Simulation summary

Si-substituted rutile TiO$_{2}$ (1 Si_Ti per 8-f.u. cell), coherent (110) epilayer on IrO$_{2}$, Cm symmetry, axes referred to the ideal rutile cell, a ≤ b, monodomain, constant-strain response at 0 K by DFT (LDA) (remark: the same calculation in r2SCAN+rVV10 missed its lab check; for one orientation of the dopants; the cell is polar, so this may be a frozen ferroelectric's response; r2SCAN+rVV10 missed a lab check of how strain shifts anatase's soft mode; undoped rutile TiO2 comes out much too soft) -> out-of-plane ΔP at 1 MV/cm (softer polarity) 5.46 μC/cm2, volumetric energy storage density (ESD) at 1 MV/cm across the film thickness in the softer bias polarity 2.74 J/cm³
α-cristobalite SiO2(101) with 2.4 OSiMe3 and 2.4 OH per nm², band of the Si-O stretch of OH bonded to Si (mixed with the motion of the slab's own bonds; 4 modes per cell), 1.6 nm² cell by DFT-PBEsol (remark: not checked against measurements; one of several forms of this termination) -> absolute IR intensity A per cell (E-field perpendicular to the surface) 40 km/mol
amorphous Al$_{2}$O$_{3}$ with 7.2 OH per 100 Å² of surface, MoO2Cl2 adsorbed on a full inhibitor layer of phenol (bound by phenol + OH* → C6H5O* + H2O; 3.6 per nm²), supercell area 1.11 nm², p$_{gas}$ = 10 Pa by transition-state theory on rev-vdW-DF2//r2SCAN+rVV10 (remark: not checked against measurements; one patch of a glass that a learned potential made; the slab has a lower form; with estimated vibrations) -> log10 of the equilibrium fractional coverage by the intact molecule at 400 °C, ignoring reactions -10.1
F on O's site in a stack of monoclinic HfO2(001) between Ti3AlC(001) electrodes, 2.7 Å from the electrode's outer plane at interface 1, at a site bonded to 2 Hf + 1 Ti, 7.5×10¹³ per cm² by hybrid DFT (HSE06) (remark: one site in one model; the defect moves or rebonds away from this site; run without spin; not checked against measurements) -> formation energy at the metal gate Fermi level, chemical potentials from F$_{2}$ and O$_{2}$ molecules 0.69 eV
the gas-phase reaction SbEtCl2 → SbCl2 + Et by ωB97M(2)//PBE0-D3(BJ) -> bond dissociation enthalpy at 298 K 243.7 kJ/mol
isolated system of one neutral sodium atom and one neutral bismuth atom, lowest-energy state found, zero impact parameter, as a function of c.m. collision energy by scalar-relativistic LDA (remark: not checked against measurements) -> apsis of the collision at 300 eV 0.795 Å, apsis of the collision at 1000 eV 0.555 Å, apsis of the collision at 3000 eV 0.3823 Å
(2×1)-reconstructed Si$_{0.5}$Ge$_{0.5}$(100) surface with each dimer atom terminated by one hydrogen atom, etch step (*Si)Si(OH)3 + H2O(g) + H2O(g) → *SiH + H2O(g) + Si(OH)4(g) (H2O breaking the last Si-Si back bond, with a second H2O as the proton's relay; once the site has reacted with 2 H2O), on the Si atom starting with three Si–O bonds (1.63, 1.64, 1.65 Å) and one Si–Si bond (2.36 Å), rupture of the 2.36 Å bond, 1.22 nm² per cell by r2SCAN+rVV10 (remark: not checked against measurements; one random arrangement of the alloy) -> pre-reaction coadsorption energy of the two molecules (negative values indicate binding) -1.04 eV
SiH3(NMe2) adsorbed on hydroxylated bixbyite In2O3(111), with 3.4 bridging OH per nm², undissociated, 0.56 molecules/nm² by r2SCAN+rVV10 (remark: a bond of the surface opens) -> net atoms-in-molecules (Bader) charge on the adsorbate 0.38 e, E$_{vac}$(after adsorption) − E$_{vac}$(before adsorption) 0.21 eV
the gas-phase ion-pair formation e⁻ + SiHClI → SiHI⁺ + Cl⁻ + e⁻ by B2GP-PLYP-D3(BJ)//ωB97X-D3(BJ) (remark: not checked against measurements) -> thermochemical reaction threshold ΔE(0 K) 8.46 eV
β-Si$_{3}$N$_{4}$(0001) functionalized with 6.0 NH$_{2}$ and 6.0 NH per square nanometer, reaction N-SiH2I* + H → N-SiHI* + H2 (hydrogen abstraction by a radical; following N-H* + SiH2I2 → N-SiH2I* + HI; the grafted Si is bonded to one NH of the surface), slab area 1.50 nm² per cell by r2SCAN+rVV10 (remark: not checked against measurements; no saddle was found) -> activation barrier (from the start of the path) 0.00 eV, overall E$_{a}$ (max. rise from any state to a later state, incl. desorption) 0.05 eV
the aqueous cleavage of the Si-O bond of Si(OH)2-O in the ring Si(OH)2O(SiH2O)3 (a cluster model of SiO2) by HF with H3O⁺, 3 further explicit waters, etchant at 1 mol/L, its parts already together, associative path by PBE0-D3(BJ)/SMD//B3LYP-D4 (remark: this method missed its lab check; the change with temperature is unreliable) -> lg(k/s⁻¹) per bond from Eyring theory at 80 °C and c(preassociated etchant) = 1 mol/L 1.3
gaseous NiCl⁻, anion of: nickel monochloride by ωB97M-V//ωB97X-D3(BJ) (remark: a ground state's spin is unsure) -> ground-state multiplicity 3
wurtzite GaN containing 33.3 at.% indium relative to total cations, (0001) film, biaxial strain ε = 0%, one quasi-random cation arrangement in a Ga$_{32}$In$_{16}$N$_{48}$ cell by DFT-PBEsol (remark: the same calculation in HSE06 missed its lab check) -> calculated band gap E$_{g}$ (counting any defect levels) 0.91 eV
single H$_{2}$ molecule in an interstitial position in amorphous InGaZnO$_{4}$ cooled from the melt at 3 K/ps, vs. gas-phase H$_{2}$, Fermi level set to the CB edge by DFT (r2SCAN) (remark: a learned potential made the glass; not checked against measurements) -> standard deviation σ of the defect formation energy over sites neighbouring voids for intact H$_{2}$ in the 0 charge state 0.05 eV
rock-salt SeY in Fm-3m, DFT-r2SCAN optimised crystal structure by PBEsol + Boltzmann transport with a constant relaxation time (remark: the same calculation in r2SCAN missed its lab check on Hall coefficients for a constant mean free path; the lattice has imaginary phonons at 295 K in one or more functionals) -> ordinary Hall coefficient for ω$_{cτ}$ ≪ 1 at 295 K (R$_{H}$ < 0 for electrons) -2.29 ×10⁻¹⁰ m³/C
bare (100)-oriented copper surface, ordered monolayer of the thiol C8H18S (R-SH → RS* + ½ H2, R = octyl), 4.51 × 10¹⁴ molecules/cm², 2 per cell by r2SCAN+rVV10 on rev-vdW-DF2 geometries (remark: this kind of calculation missed its lab check; without the metal adatoms that real thiolates bind; such changes were mostly too negative) -> overlayer-induced change in work function ΔW -1.98 eV
amorphous multicomponent oxide with In, Ga and Zn cations in a mole ratio of 2:1:2, Ga atom (bonded to 4 O; to 5 O without the defect; 3.30 Å from the defect) at an O vacancy holding one H (charge +1; as H on metal; the missing O was bonded to 1 In, 1 Ga and 2 Zn; nearest metals Zn at 2.0 Å, Zn at 2.0 Å, Ga at 2.2 Å, In at 2.9 Å and Zn at 3.1 Å) by DFT (r2SCAN) (remark: not checked against measurements; a learned potential made the glass; includes a lasting rearrangement of the glass; without the cell's charged background, about 0.2 eV higher per unit of positive charge; with the core hole its sign may differ) -> Ga 1s binding energy shift in the initial-state approximation, relative to the Ga mean in the pristine film 0.33 eV, Ga 1s binding energy shift without final-state effects, relative to the same atom in the absence of the defect 0.07 eV
adsorbed layer of P atoms on Mo(110), cell cross-section 1.12 nm^2 by r2SCAN+rVV10//rev-vdW-DF2 -> adlayer formation energy per adsorbate at 0.9/nm², with gaseous PH$_{3}$ and H$_{2}$ as reference states -2.59 eV, adlayer formation energy per adsorbate at 2.7/nm², with gaseous PH$_{3}$ and H$_{2}$ as reference states -2.67 eV, adlayer formation energy per adsorbate at 5.3/nm², with gaseous PH$_{3}$ and H$_{2}$ as reference states -2.33 eV, adlayer formation energy per adsorbate at 8.0/nm², with gaseous PH$_{3}$ and H$_{2}$ as reference states -2.05 eV, adlayer formation energy per adsorbate at 10.7/nm², with gaseous PH$_{3}$ and H$_{2}$ as reference states -1.75 eV, adlayer formation energy per adsorbate at 12.5/nm², with gaseous PH$_{3}$ and H$_{2}$ as reference states -1.56 eV
BaIrP in P2$_{1}$3, DFT-r2SCAN optimised crystal structure by HSE06 + Boltzmann transport with a constant relaxation time (remark: the same calculation in r2SCAN missed its lab check on Hall coefficients for a constant mean free path) -> ordinary Hall coefficient for ω$_{cτ}$ ≪ 1 at 295 K (R$_{H}$ < 0 for electrons) 7.70 ×10⁻¹⁰ m³/C
B-O bond-breaking reaction in wet etching of borosilicate glass (modeled as a B(OH)$_{2}$-OSi(OH)$_{3}$ cluster) by aqueous H$_{2}$PO$_{4}$⁻, 1 M etchant, 3 more waters treated explicitly, associative channel by PBE0-D3(BJ)/SMD//B3LYP-D4 (remark: this method missed its lab check; the change with temperature is unreliable) -> base-10 logarithm of the per-bond Eyring rate in s⁻¹ at 80 °C and an etchant concentration of 1 mol L⁻¹ 6.0, base-10 logarithm of the per-bond Eyring rate in s⁻¹ at 160 °C and an etchant concentration of 1 mol L⁻¹ 5.5
amorphous multicomponent oxide with In, Ga and Zn cations in a mole ratio of 1:2:1, Zn atom (bonded to 4 O at 1.89 to 2.09 Å), pristine, quenched model 3 by DFT (r2SCAN) (remark: such values missed their lab check; a learned potential made the glass) -> nuclear quadrupole coupling constant C_Q of ⁶⁷Zn -19.3 MHz, quadrupolar asymmetry 0.79
indium zinc oxide (amorphous, 2 In per 1 Zn), O atom (bonded to 3 In and 1 Zn; 3.99 Å from the defect) at interstitial H (charge -1; as H on metal; nearest metals In at 1.8 Å, In at 1.9 Å, Zn at 2.9 Å, In at 3.0 Å and Zn at 3.4 Å) by LAK on r2SCAN geometries (remark: such values missed their lab check; a learned potential made the glass; usually not the lowest form at this charge; the sign means little, as η is near 1) -> electric quadrupole coupling constant C_Q of the O-17 nucleus -2.52 MHz
Al$_{7}$GaN$_{8}$ in Cm, aluminum-site tantalum, ordered compound, not a random alloy, Wyckoff site 4b, 4 × N at d$_{avg}$ = 1.89 Å by r2SCAN with HSE06 band edges (remark: spin-orbit coupling matters here, and is left out; less sure for a partly filled d or f shell; the host's gap may be too narrow) -> transition level ε(+1/+2) measured from the VBM 3.39 eV, transition level ε(+1/+2) measured down from the CBM 1.84 eV, transition level ε(0/+1) measured from the VBM 4.08 eV, transition level ε(0/+1) measured down from the CBM 1.14 eV
gaseous SiI, name: iodosilylidyne radical by ωB97M-V//ωB97X-D3(BJ) (remark: not checked against measurements) -> vertical IP 7.16 eV, EA_vert 1.21 eV, EA_ad 1.42 eV, vertical detachment energy of the anion 1.52 eV